Calculated properties

Cd2SeTe in P4/nmm, started as P4/nmm
functional: rev-vdW-DF2
formation energy: -0.4 eV/atom

In8Te2Se3S3 in P3m1
functional: PBEsol+D3(BJ)
formation energy: -0.4 eV/atom

PbSnI4 in R-3m
functional: DFT (LDA)
formation energy: -1.0 eV/atom

GeSi4C4Sn in P3m1
functional: MACE-MPA-0 (machine-learned potential)
remark: doubtful: it relaxed to a cell whose proportions differ from the given one's by over 8%
formation energy: 0.2 eV/atom

SnCdS2 in P-6m2
functional: optB88-vdW
formation energy: -0.4 eV/atom

PrCu3C2 in P6/mmm
functional: LAK
remark: doubtful: it includes the strain energy of another functional's geometry
formation energy: 0.6 eV/atom

SrAl2Si2 in P-3m1
functional: DFT-PBE
formation energy: -0.3 eV/atom

NbSeTe in P-6m2
functional: DFT (LDA)
remark: doubtful: it includes the strain energy of another functional's geometry
formation energy: -0.7 eV/atom

HfTaMn4 in P63/mmc
functional: DFT-PBE
formation energy: -0.2 eV/atom

TaW3 in Cmmm
functional: DFT-PBE
formation energy: -0.1 eV/atom

Sn3Ta3C4Ge2 in P3m1
functional: DFT (r2SCAN)
remark: doubtful: it includes the strain energy of another functional's geometry
formation energy: 0.5 eV/atom

Sn3Zr3P5N3 in P-6
functional: vdW-DF
remark: doubtful: it includes the strain energy of another functional's geometry
formation energy: -0.3 eV/atom

ZrSiO4 in Cmc21
functional: DFT-PBEsol
formation energy: -3.1 eV/atom
lab value: ZrSiO4 (zircon, I41/amd): formation enthalpy = -2023.8 kJ/mol (298 K)

Ga4PAsSb2 in R3m
functional: DFT (r2SCAN)
remark: doubtful: it includes the strain energy of another functional's geometry
formation energy: -0.3 eV/atom

EuFe2As2 in I4/mmm
functional: DFT-PBE
formation energy: -0.6 eV/atom

Ta2WSi3C6 in P3m1
functional: AM05
remark: doubtful: it includes the strain energy of another functional's geometry
formation energy: 0.2 eV/atom